CdGaBO4 (I-4); HSE06; magnetic moment 0.0 μB/atom
RbNaS (P4/nmm); r2SCAN; magnetic moment 0.0 μB/atom
GaAlO3 (R32); r2SCAN+rVV10; magnetic moment 0.0 μB/atom
Mg2SCl2 (P-3m1); r2SCAN+rVV10; magnetic moment 0.0 μB/atom
CaAs2O6 (P-31m); r2SCAN+rVV10; magnetic moment 0.0 μB/atom
LiCuSe2 (P21/c); r2SCAN+rVV10; magnetic moment 0.0 μB/atom
Ru63Sn (Fmm2); r2SCAN; magnetic moment 0.0 μB/atom
trirutile NiTa2O6; r2SCAN+rVV10; magnetic moment 0.0 μB/atom
EuCu2O4 (I41/a); r2SCAN; magnetic moment 1.0 μB/atom
LaBiSe (P4/nmm); r2SCAN+rVV10; magnetic moment 0.0 μB/atom
pyrochlore Y2V2O7; r2SCAN+U; magnetic moment 0.2 μB/atom
Co3Sn4 (C2/m); r2SCAN; magnetic moment 0.0 μB/atom
Mg2ZrSn(SO4)6 (R3); r2SCANh; magnetic moment 0.0 μB/atom
TaSi (Pnma); r2SCAN; magnetic moment 0.0 μB/atom
laitakarite (Bi4Se2S); r2SCAN+D4; magnetic moment 0.0 μB/atom
Ca4Cd3Pb (Im-3m); r2SCAN+rVV10; magnetic moment 0.0 μB/atom